Simulation summary

HSE06 gives As4 Be2 Ca3 Cu2 [No. 164] an E_form of -0.8 eV atom⁻¹.

PBEsol gives Ag3 Ir2 [No. 166] an electronic density of states near the Fermi level (within about 0.2 eV) of 0.904 states/eV per atom, an isotropic shear modulus μ (Hill approximation) of 71.52 GPa, an aggregate Young's modulus Y (VRH) of 192.4 GPa, a C11 of 377.3 GPa, a C12 of 174.7 GPa and a C13 of 124.0 GPa.

HSE06 gives ordered PbSe0.25S0.5Te0.25 [No. 12] an E_form of -0.5 eV atom⁻¹.

r2SCAN predicts that C5 Si1 Ti4 W2 [No. 156] has a volume per atom of 11 Å3/atom.

PBEsol gives In1 Sc2 Te2 Y1 [No. 99] ((001) biaxial strain, ε_∥ = +1.6%, ε_⊥ = 0) (remark: without LO-TO splitting) a highest Γ-point phonon frequency of 253 cm⁻¹.

r2SCAN gives ordered Cd0.125Zn0.875Te [No. 156] an electron effective mass of 0.11 m0.

HSE06 predicts that C1 In1 Zr3 [No. 221] has a wavenumber of the lowest-lying optical phonon at the Brillouin zone centre (negative if imaginary) of 133.3 cm⁻¹.

PBEsol gives Al3 Pd2 Y1 [No. 191] a volume per atom of 17 Å3/atom.